Relaxed structures from a DFT study of interstitial O near the interface of amorphous HfO2 on amorphous InGa3Zn2O8

They can include metastable forms and reference structures, such as a clean host or a free molecule. Learned potentials proposed many of the starting structures, and made any amorphous part.

A periodic cell (Ga60Hf80In20O321Zn40, charge +2), relaxed in HSE06:
521
Lattice="11 11 0 -11 11 0 0 0 25.96" pbc="T T T"
O -4.749 8.422 0.029
Ga 0.82 4.835 0.187
Ga 0.863 15.845 0.204
O 0.631 1.334 0.398
O 0.633 12.338 0.39
Ga 1.799 9.364 0.55
O 4.416 5.826 0.617
Ga -9.207 9.345 0.581
O 4.297 11.004 0.649
O -6.719 10.983 0.682
O 4.492 16.744 0.735
O 0.53 19.027 0.821
O -0.725 5.846 0.929
O 0.455 8.119 0.865
O -7.566 8.45 0.928
O 3.448 8.482 0.852
Zn 4.762 12.905 0.999
O -0.752 16.826 0.969
In -1.255 2.432 1.106
Zn -6.187 12.871 1.06
In -1.246 13.415 1.112
O -3.253 9.936 1.314
O 7.673 9.985 1.289
O 1.816 5.502 1.651
O -3.828 5.846 1.706
Zn -3.68 11.8 1.726
Zn 7.274 11.869 1.702
O 1.819 16.495 1.686
Zn 7.049 7.937 1.79
Zn -3.933 7.957 1.787
In -1.189 9.77 1.831
In 9.741 9.824 1.842
O -3.87 16.769 1.785
O -10.001 10.354 1.951
O 1.065 10.373 1.955
Ga -6.519 9.743 2.099
Ga 4.499 9.781 2.074
Ga -9.598 12.279 2.148
Ga 1.412 12.283 2.142
O 6.223 13.633 2.137
Zn 5.69 15.587 2.09
O -7.844 13.018 2.197
O 3.157 13.02 2.19
O -4.689 13.475 2.238
Ga 0.526 6.772 2.265
Ga 0.508 17.759 2.278
O -2.01 18.795 2.313
O 0.588 3.021 2.391
In 3.498 6.747 2.37
O -1.998 7.749 2.359
O 0.599 14.011 2.398
O -2.084 3.739 2.547
Ga -2.112 5.629 2.537
O -1.633 11.839 2.5
O 9.322 11.866 2.481
Ga -2.098 16.595 2.53
In 3.451 17.753 2.474
O -2.068 14.704 2.575
Zn -5.04 15.385 2.638
Zn 2.61 3.835 2.692
Zn 2.613 14.827 2.723
O 5.21 8.076 2.834
O -5.795 8.047 2.878
O -5.247 10.97 2.991
O 5.769 11.063 2.981
O 1.771 7.84 3.103
O 1.705 18.844 3.153
O 4.22 4.915 3.353
O 4.21 15.899 3.384
O -0.402 5.803 3.541
O -7.693 10.15 3.464
O 3.365 10.158 3.477
Zn 7.558 13.893 3.612
O -0.407 16.781 3.557
Ga -9.517 9.645 3.736
Ga 1.549 9.633 3.722
Zn -6.959 11.967 3.709
Zn 4.057 12.008 3.709
Zn -3.219 13.682 3.743
Ga 0.146 4.069 3.88
Ga 0.142 15.048 3.883
O -0.696 9.602 3.968
O -0.731 20.641 3.977
O -9.843 11.746 4.083
O 1.191 11.74 4.089
O -2.809 6.027 4.311
O -2.796 17.075 4.281
In -1.95 7.931 4.502
Ga -4.263 10.61 4.465
Ga 6.732 10.655 4.471
In -0.881 11.724 4.52
In 10.075 11.793 4.516
In -1.977 18.978 4.487
O 1.887 4.281 4.55
O 1.872 15.243 4.587
Ga -5.562 7.855 4.721
Ga 5.404 7.887 4.699
O -3.902 8.855 4.698
O 7.065 8.886 4.659
O -4.477 14.695 4.83
O 3.482 6.914 4.883
O -2.978 11.956 4.936
O 3.446 17.878 4.897
O -0.758 2.961 5.034
O 8.019 11.949 4.957
O -0.797 13.941 5.024
Ga 3.435 5.076 5.145
O 6.613 14.554 5.099
Ga 3.433 16.037 5.176
O -7.307 12.94 5.269
O 3.697 12.963 5.278
Ga -3.782 16.224 5.517
Ga -3.786 5.181 5.564
O 1.611 9.278 5.573
O 1.593 20.292 5.59
O -5.116 6.415 5.723
O 5.909 6.465 5.708
O -5.13 11.209 5.965
O 5.865 11.224 5.99
In -9.094 12.244 6.018
In 1.925 12.246 6.018
Ga 2.765 8.021 6.14
Zn -5.914 13.935 6.078
Ga 2.742 19.016 6.13
Zn 5.074 13.905 6.174
O -6.439 8.678 6.336
O 4.568 8.694 6.348
O -1.291 18.903 6.447
O -1.271 7.886 6.457
O -0.205 0.321 6.567
O -0.189 11.295 6.551
Zn 0.029 9.287 6.695
Zn 0.001 20.316 6.7
Ga -0.552 3.391 6.803
O 4.091 4.534 6.798
Ga -3.574 12.053 6.777
Ga 7.437 12.09 6.773
Ga -0.549 14.386 6.79
O 4.063 15.518 6.848
Ga -6.272 10.362 7.103
Ga 4.74 10.372 7.129
O -3.047 16.172 7.217
O 1.06 2.641 7.305
O -0.474 5.135 7.295
O -3.07 5.185 7.287
O 1.044 13.617 7.311
O -0.461 16.13 7.291
Zn -5.351 7.214 7.419
Zn 5.657 7.241 7.41
O -7.978 11 7.388
O 3.025 11 7.389
O -4.67 13.36 7.478
O -1.915 2.322 7.575
Ga -1.889 6.607 7.622
O -1.906 13.308 7.552
O 6.313 13.314 7.582
Ga -1.87 17.599 7.601
O 2.039 7.424 7.713
O 2.04 18.431 7.722
O -2.688 10.736 7.767
O 8.292 10.75 7.801
O -3.608 7.642 8.225
Ga -1.085 11.634 8.175
Ga 9.898 11.641 8.201
Zn 0.917 5.889 8.268
O 7.397 7.625 8.255
Zn 0.922 16.894 8.275
O -5.214 10.428 8.585
O 5.767 10.378 8.637
In -3.293 14.607 8.627
In -3.31 3.601 8.675
Ga 4.229 4.671 8.733
O 0.412 9.797 8.663
O 0.411 20.808 8.674
Ga -3.565 9.407 8.841
Ga 4.202 15.667 8.778
O -6.464 6.648 8.897
O 4.543 6.642 8.878
Ga 7.452 9.401 8.875
Ga -8.799 10.345 8.908
Ga 2.2 10.333 8.902
Zn 1.78 2.654 9.019
Zn 1.772 13.644 9.02
Zn -5.555 12.567 9.132
O -7.221 13.891 9.147
O -0.81 6.895 9.211
Zn 5.456 12.555 9.198
O 3.761 13.882 9.175
O -0.806 17.893 9.202
Ga 2.848 7.381 9.451
O -4.963 15.634 9.533
Ga 2.844 18.396 9.459
O 2.357 5.466 9.589
O -7.541 9.184 9.596
O 3.456 9.168 9.573
O 6.012 15.628 9.59
O 2.359 16.47 9.604
Ga -0.277 8.68 10.006
O -9.046 11.79 9.975
O 1.96 11.774 9.972
O -1.093 11.98 9.998
O 9.889 11.986 10.029
O -3.816 13.034 10
Ga -0.273 19.689 10.018
O -2.055 9.311 10.111
O 8.953 9.297 10.14
O 7.174 13.059 10.088
In -4.703 6.641 10.206
In 6.335 6.641 10.181
O -2.131 15.171 10.397
O -2.139 4.168 10.454
O -4.596 8.835 10.462
O 6.435 8.834 10.509
O 1.337 7.83 10.611
Ga 4.867 9.897 10.65
O 1.335 18.84 10.62
O 1.056 3.162 10.724
Ga -1.457 5.879 10.677
Ga -6.138 9.91 10.687
O 1.095 14.148 10.747
Ga -1.453 16.877 10.669
O -6.166 11.731 10.751
O 4.823 11.72 10.794
Ga -2.691 11.942 10.961
Ga 8.305 11.953 11.019
Zn 0.475 11.445 11.107
Zn -10.525 11.458 11.13
O -2.873 6.859 11.171
In -7.683 12.992 11.223
In 3.298 13.005 11.225
O -2.858 17.853 11.209
Ga 1.799 4.792 11.362
Ga 1.817 15.801 11.384
Zn -3.787 14.463 11.455
Zn 7.186 14.507 11.528
Ga -3.062 8.803 11.648
O 3.478 4.016 11.706
O -0.025 5.375 11.695
Ga 7.962 8.805 11.706
O 3.503 15.032 11.716
O -0.032 16.338 11.688
O 5.057 6.69 11.831
O -5.95 6.7 11.878
O 0.093 9.6 11.858
O 0.087 20.613 11.879
In -0.761 3.184 12.026
In -0.751 14.163 12.01
O -3.317 10.688 12.148
O 7.744 10.687 12.22
O -6.45 9.448 12.419
O 4.496 9.39 12.365
O -2.654 13.114 12.435
Ga 4.681 5.081 12.491
Ga 1.131 8.042 12.5
O 8.293 13.135 12.505
Ga 4.685 16.085 12.546
Ga 1.13 19.064 12.515
O -0.112 1.302 12.784
O -0.058 12.286 12.777
O -4.803 15.128 12.844
O 2.119 6.343 12.852
O -8.273 11.946 12.908
O 2.76 11.98 12.941
O 2.1 17.349 12.852
O 6.209 15.164 12.967
Zn 5.673 8.07 13.142
Zn -5.326 8.081 13.193
O 1.219 3.711 13.312
O -3.421 8.28 13.347
O 1.239 14.716 13.327
O -0.406 7.419 13.446
O 7.587 8.252 13.414
Zn -0.618 10.436 13.444
O -0.412 18.41 13.424
Zn 10.33 10.44 13.464
Zn 3.457 10.263 13.607
Zn -7.541 10.273 13.664
O -1.33 4.261 13.799
O -1.329 15.231 13.793
Hf 0.267 5.524 13.874
Hf 0.258 16.525 13.864
Hf -3.629 11.736 14.006
Hf 1.452 1.912 14.09
O 2.084 8.636 14.086
Hf 7.394 11.875 14.065
Hf 1.457 12.926 14.104
O 2.105 19.661 14.083
O 4.359 5.239 14.369
O -5.337 12.932 14.408
O 4.304 16.269 14.402
Zn -2.095 7.5 14.495
Zn -2.098 18.364 14.499
Hf 3.202 6.918 14.694
O -2.067 10.659 14.689
O 8.884 10.707 14.747
O 5.661 13.08 14.716
Hf 3.171 17.948 14.725
O 4.923 7.976 14.932
Hf -5.193 14.924 14.884
O -6.088 7.97 14.979
Hf 5.787 15.068 15.035
O -10.448 10.904 15.054
O 0.546 10.916 15.1
O 6.073 10.691 15.193
O -4.849 10.631 15.304
O -2.658 13.097 15.306
O 8.399 13.164 15.338
O 1.701 5.653 15.38
O 1.656 16.682 15.378
O 3.293 10.585 15.515
O -8.147 13.358 15.516
O 2.864 13.378 15.547
O -3.662 16.008 15.519
O -3.62 5.076 15.61
O -7.662 10.633 15.58
O 0.103 13.372 15.637
O -0.922 16.903 15.625
O 0.193 2.341 15.681
O -0.856 5.925 15.656
Hf -1.809 4.07 15.814
Hf -1.738 14.944 15.791
Hf -6.342 12.13 16.049
O -3.023 7.915 16.139
Hf 1.578 9.476 16.105
Hf -1.143 11.84 16.085
Hf 9.891 11.885 16.105
Hf 4.569 12.016 16.123
Hf -9.395 9.536 16.15
O -3.095 18.715 16.225
Hf 6.186 8.989 16.34
Hf -4.831 8.853 16.446
O 2.714 7.691 16.58
O 2.683 18.701 16.609
O 0.041 8.112 16.748
O -5.773 14.287 16.672
O -0.012 19.122 16.66
O 5.408 14.983 17.025
O -0.034 4.115 17.15
Hf 0.707 6.187 17.068
O -0.028 15.143 17.137
Hf 0.687 17.229 17.078
Hf 1.766 2.959 17.154
Hf 1.769 14.004 17.172
Hf -3.825 17.034 17.383
O -5.518 7.136 17.516
O 5.508 7.383 17.476
O -0.917 10.403 17.505
O 10.236 10.41 17.456
O -5.093 12.05 17.644
O 5.944 12.274 17.593
O -2.535 15.436 17.636
O -2.558 4.246 17.717
Hf -1.849 8.471 17.747
Hf -1.77 19.593 17.723
Hf -4.153 5.597 17.8
O 7.549 9.798 17.759
O 4.952 9.868 17.782
O -1.549 1.784 17.909
O -3.491 9.655 17.92
O 2.247 9.989 17.89
O -8.836 10.068 17.937
O -1.528 12.903 17.856
O 3.468 12.918 17.913
O -7.56 12.874 17.952
O 2.184 15.834 18.02
O 2.193 4.786 18.062
O -6.006 9.594 18.055
Hf 3.718 8.266 18.314
Hf -7.314 8.045 18.444
O 0.987 1.686 18.5
O 1.005 12.671 18.469
O -5.272 15.939 18.557
O -2.752 6.83 18.675
Hf -5.753 13.729 18.714
O -2.658 17.972 18.676
Hf 5.253 13.868 18.795
Hf -1.011 3.58 18.921
O -0.229 5.77 18.938
Hf -1.032 14.716 18.918
O -0.261 16.813 18.927
O 1.655 18.517 19.001
O 1.879 7.426 19.119
Hf -4.589 10.842 19.228
Hf 6.442 11.014 19.192
Hf -0.912 11.477 19.222
Hf 10.121 11.367 19.253
Hf -8.315 11.484 19.331
Hf 2.672 11.498 19.316
O 6.095 15.74 19.441
O -0.826 8.376 19.538
O -0.817 19.607 19.51
O 5.527 5.894 19.569
O 4.198 6.408 19.557
O -4.064 13.204 19.741
O 3.826 17.433 19.682
O 6.9 13.09 19.794
Hf 1.64 5.493 19.926
Hf 1.766 16.631 19.919
O 4.623 11.95 19.968
O -6.349 11.953 20.003
O -7.764 9.412 20.133
O 3.352 9.448 20.067
O 0.777 10.738 20.118
O -2.616 10.81 20.112
O 8.365 10.787 20.083
O -2.263 15.597 20.233
O 0.654 3.815 20.329
O -2.151 4.504 20.295
O -10.173 10.861 20.293
O 0.68 14.904 20.275
O 4.175 14.458 20.443
O -1.124 2.005 20.453
Hf -1.567 6.493 20.456
Hf 0.972 8.737 20.504
O -1.175 13.129 20.469
O -6.491 14.55 20.481
Hf -1.523 17.527 20.471
Hf 1.017 19.799 20.537
O 6.156 9.78 20.909
O -4.853 9.748 20.968
O 2.314 12.632 21.092
O -8.567 12.742 21.076
Hf 4.711 16.331 21.21
O 0.375 6.764 21.294
O -2.941 7.695 21.331
Hf -3.366 14.211 21.331
Hf 7.531 14.287 21.288
O 0.406 17.841 21.262
O -2.941 18.697 21.306
Hf 0.56 2.165 21.54
Hf 4.649 5.287 21.573
Hf 0.524 13.343 21.561
O 2.619 5.612 21.677
Hf -2.877 9.64 21.817
Hf 8.113 9.642 21.797
O 2.618 16.593 21.75
Hf -6.63 9.047 21.902
Hf 4.398 9.097 21.854
O -0.711 9.459 21.944
O -0.734 20.48 21.933
O -4.396 4.932 22
O -5.727 7.191 22.024
Hf -6.744 12.983 22.011
Hf 4.171 13.035 22
O -4.345 15.887 21.963
O 5.278 7.202 22.067
O 2.29 8.439 22.11
O 2.279 19.441 22.192
O -1.899 5.722 22.514
O -6.764 10.978 22.539
O 4.208 10.998 22.509
O -4.741 13.137 22.53
O 6.178 13.17 22.506
O -1.84 16.72 22.457
O -2.338 2.791 22.893
O 4.208 14.991 22.909
Hf -3.779 6.702 22.971
O -2.281 13.826 22.993
O -6.806 14.922 23.016
Hf -3.722 17.673 22.958
O 0.466 3.402 23.107
Hf 1.597 6.797 23.077
O 0.466 14.516 23.143
Hf 1.612 17.761 23.099
O 0.459 0.884 23.241
O 0.412 11.962 23.227
O -3.833 8.74 23.472
O 7.232 8.685 23.488
O 8.67 10.744 23.497
O -2.317 10.759 23.486
Hf -0.322 10.161 23.745
Hf -1.329 4.316 23.814
Hf -0.35 21.122 23.757
Hf -1.379 15.418 23.941
O 0.37 8.214 23.995
O -6.73 8.932 24.03
O 4.266 8.975 23.989
O -7.842 12.687 24.039
O 3.141 12.731 24.003
O 0.28 19.18 23.972
O 3.133 6.346 24.287
O 5.808 5.942 24.436
Hf 7.081 13.222 24.403
O 3.091 17.37 24.41
O 0.294 5.778 24.488
O -5.221 5.98 24.48
Hf -3.888 13.193 24.46
O 0.302 16.795 24.55
Hf -7.076 10.86 24.598
Hf 3.91 10.891 24.557
Hf 1.272 2.158 24.679
O -4.916 11.313 24.722
O 6.074 11.317 24.67
Hf 1.251 13.195 24.676
O -2.513 17.473 24.738
O -2.58 6.72 24.769
Hf 4.128 15.498 24.798
Hf 4.121 4.486 24.949
O -2.982 3.976 24.978
O -9.078 10.276 24.984
O 1.909 10.317 24.956
Hf -3.49 9.941 25.147
Hf 7.484 9.955 25.145
O -2.992 14.916 25.11
Hf 4.64 7.476 25.284
Hf -0.815 7.351 25.39
Hf -6.38 7.462 25.379
O 5.408 14.014 25.401
Hf -0.836 18.351 25.432
O -0.35 3.479 25.513
O 2.298 3.811 25.501
O -1.386 9.42 25.48
O -5.582 13.999 25.468
O -0.336 14.496 25.545
O 2.321 14.825 25.48
O -1.415 20.398 25.521
Zn -3.772 5.508 25.8
O 6.306 8.35 25.95
O -2.758 12.275 25.896
O 8.201 12.34 25.884
Zn -3.876 16.439 25.873
